Computed values

Experimentally, TiB2 (P6/mmm) has a formation enthalpy of -70 kcal/mol, or -1.01 eV/atom (298 K). Calculations on TiB2 (space group R-3m) with HSE06 (remark: doubtful: it includes the strain energy of another functional's geometry) yield an enthalpy of formation of -0.73 eV/atom.

With r2SCAN, we obtain for Hg5Zn3Se4Te4 (space group Cm) an enthalpy of formation of -0.36 eV/atom.

With PBEsol, we obtain for HgSc4As4Se (space group R3m) a volume of 27.9 Å3/atom.

With PBEsol+DMFT, we obtain for NiYS3 (space group Pnma) ((001) plane strained biaxially by -3%) a long-time d-shell moment in the paramagnet (maximum over sites) of 0.163 μ_B, an instantaneous d-shell moment (maximum over sites) of 1.099 μ_B and a quasi-particle mass in units of the bare band mass of 1.239.